{"formula": "Ti2NbMoSi4", "sg": "Pmmm", "xc": "MACE-MPA-0 (machine-learned potential)", "remark": "without LO-TO splitting", "top optical phonon [cm-1]": 372}
{"formula": "Zn2Ag2Pb3P4", "sg": "P-3m1", "case": "at the lattice parameters of Ca3Ag2Zn2P4", "xc": "HSE06", "density of states within about 0.4 eV of the Fermi level [states/eV per atom]": 0.065}